Computed values

Q: What does DFT-PBEsol give for LiIr2AgO6 in R3 (-1% uniaxial strain along [11-20])?
A: The calculated E_gap is 0.0 eV.